DFT results

RbTlNpF$_{6}$ (rubidium thallium neptunium fluoride) (P$\bar{3}$1c) / r2SCAN+U / μ$_{0M}$: 0.18 T
BaLu$_{6}$Ge$_{7}$O$_{24}$ (P2$_{1}$/m) / DFT-r2SCAN / hole mass 17° off the a-axis: 8.5 m0 / hole effective mass along b: 9.6 m0 / hole effective mass at 17° from the normal to the ab plane: 18 m0
Cs$_{2}$LiEuCl$_{6}$ (cesium lithium europium chloride) (Fm$\bar{3}$m) / r2SCAN+rVV10 / μ$_{0M}$: 0.24 T
Sr$_{5}$Ca$_{3}$Mn$_{7}$TiO$_{24}$ (Cm) / r2SCAN+U / hole effective mass along b: 1.1 m0 / hole effective mass along the a axis: 1.2 m0
Zr$_{4}$CBi$_{2}$N (P$\bar{3}$m1) / DFT-r2SCAN / bare intraband plasma frequency ħω_p: 4.66 eV / minimum unscreened ħω_p over polarizations: 3.40 eV / lowest plasmon excitation energy: 16.95 eV / negative of the ratio of the real to the imaginary part of the permittivity at 633 nm: 0.15 / percentage of solar radiation absorbed by an opaque slab: 42 % / daylight transmittance of a 10 nm film: 31 %
Ba2ScO4 (I4/mmm) / DFT-r2SCAN / ε″ (interband, 0.5 eV): 6.6 / ε″ (interband, 0.75 eV): 7.6 / ε″ (interband, 1 eV): 4.5 / ε″ (interband, 1.25 eV): 2.8 / ε″ (interband, 1.5 eV): 4.0 / ε″ (interband, 2 eV): 0.40
intermetallic Sr$_{4}$MgGa$_{2}$ (R$\bar{3}$m) / DFT-r2SCAN / m(Mg): -0.05 Bohr magnetons / m(Ga): 0.11 Bohr magnetons
Ta11W (Cmmm) / DFT-r2SCAN / plasma frequency: 6.86 eV / RMS Fermi velocity: 5.29 ×10⁵ m/s / bulk resistivity × electron mean free path: 5.93 ×10⁻¹⁶ Ω m² / lowest free-carrier plasma energy: 6.30 eV / largest principal plasma frequency: 7.77 eV / ρλ along the most favorable axis: 4.59 ×10⁻¹⁶ Ω m²
intermetallic W$_{2}$Mo$_{5}$ (C2/m) / DFT-r2SCAN / electronic density of states N(E$_{F}$) with SO coupling: 0.51 per eV per atom
LaMoB$_{3}$ (lanthanum molybdenum boride) (P2$_{1}$/m) / DFT-r2SCAN / La 5d projected DOS at the Fermi level (states/eV per La atom): 0.44 / La 4f projected DOS at the Fermi level (states/eV per La atom): 0.15 / Mo 4d projected DOS at the Fermi level (states/eV per Mo atom): 0.74 / B 2p projected DOS at the Fermi level (states/eV per B atom): 0.088
Ag$_{4}$GeTe$_{3}$ (Cc) / DFT-HSE06 / calculated energy band gap: 0.58 eV
intermetallic Zr$_{4}$NiAu (P4/mcc) / DFT-r2SCAN / bare intraband plasma frequency ħω_p: 2.49 eV / minimum unscreened ħω_p over polarizations: 2.26 eV / lowest plasmon excitation energy: 15.62 eV / negative of the ratio of the real to the imaginary part of the permittivity at 633 nm: 0.49 / percentage of solar radiation absorbed by an opaque slab: 34 % / daylight transmittance of a 10 nm film: 26 %
Sc3Co2Cu (P4/mmm) / DFT-r2SCAN / electric field gradient (EFG) V$_{zz}$ at cobalt nuclei: 0.68 ×10²¹ V/m² / electric field gradient asymmetry η at the cobalt nucleus: 0.00 / abs(C$_{Q}$) for Co: 6.91 MHz / highest Co NQR frequency: 1.48 MHz / electric field gradient (EFG) V$_{zz}$ at copper nuclei: -1.49 ×10²¹ V/m² / electric field gradient asymmetry η at the copper nucleus: 0.00
δ-Y$_{2}$Si$_{2}$O$_{7}$ (Pnma) / DFT-r2SCAN / B/G: 1.80 / longitudinal elastic wave velocity (v$_{l}$): 7.15 km/s / sound velocity v$_{T}$ (shear mode): 4.04 km/s / mean sound speed: 4.49 km/s / Debye temperature T$_{D}$: 572 K / κ$_{ph}$,min: 1.6 W/(m·K)
ordered Rb$_{1.5}$K$_{0.5}$AuAs (Pm) / r2SCAN+rVV10 / bulk modulus K: 23 GPa
CaCoNp$_{2}$N$_{4}$ (calcium cobalt neptunium nitride) (Cmcm) / DFT-r2SCAN / net magnetic moment μ: 0.38 μ_B/atom